bare amorphous InGaZnO4, etch step CF3I(g) → CF3 (on 1 O) + I (on 2 Zn) (CF3I breaking its C-I bond), 1.16 nm² cell by transition-state theory on r²SCAN+rVV10 (remark: not checked against measurements; one patch of a glass that a learned potential made) -> log10 reaction rate (s⁻¹ per free site, from gas, 1 Torr, 250 °C) -4.7, log10 reaction rate (s⁻¹ per free site, from gas, 1 Torr, 600 °C) -2.1, log10 of the forward rate constant (s⁻¹) at 25 °C, starting from the adsorbed reactant -14.8, log10 of the forward rate constant (s⁻¹) at 250 °C, starting from the adsorbed reactant -3.0, log10 of the forward rate constant (s⁻¹) at 600 °C, starting from the adsorbed reactant 3.3
amorphous SiO2 with 1.4 free OH per nm², etch step (*O)3Si(OH) + HF(g) + H2O(g) → (*O)2SiF(OH) + *OH + H2O(g) (HF breaking the Si-O back bond, with H2O as the proton's relay), at the Si that starts bonded to O at 1.62, O at 1.63, O at 1.65 and O at 1.66 Å, whose 1.66 Å bond breaks, 1.45 nm² cell by HSE06-D3(BJ)//r²SCAN+rVV10 with a ωB97M-V cluster correction (remark: r2SCAN+rVV10 missed its lab check on barriers; a lower adsorbed state, with the proton already passed, may exist; one patch of a glass that a learned potential made; one site of one small amorphous model; the surface is metastable, as it has a lower form) -> E(TS) − E(adsorbed reactants) 0.58 eV